DFT results

SiO₂ on Si₀.₇₅Ge₀.₂₅(001) strained to the silicon lattice, Si dangling bond (backed by two Si and one Ge, a model of the Pb1 centre) near the interface, 1.0 Å into the Si0.75Ge0.25 from interface 1, total charge +1, reaction: Si-H + H in a bond of the channel → bare Si + H2 / r2SCAN (remark: one path at one site in one model; an end point may not be fully relaxed; the same calculation in HSE06 missed its lab check) / energy of the transition structure minus the summed energies of a lone neutral dangling bond, a gas-phase H₂ molecule and a hole at the Si₀.₇₅Ge₀.₂₅ VB maximum: 1.06 eV / E_FS relative to isolated DB⁰ + H₂(g) + h⁺ at the Si₀.₇₅Ge₀.₂₅ VBM: 0.53 eV